Computed values

Crystal & Symmetry & Functional & Remark & Formation energy from the elements [eV/atom] \\
\hline
FeNi & R-3m, no. 166 & DFT (PBEsol) & - & 0.01 \\
HgCd3S4 & P3m1 & SevenNet-0 (machine-learned potential) & - & -0.51 \\
Pd2Ni2SiGe3 & Pm, no. 6 & MACE-MPA-0 (machine-learned potential) & - & -0.40 \\
SrNbO3 & Imma, no. 74 & DFT (PBE) & doubtful: it includes the strain energy of another functional's geometry & -2.81 \\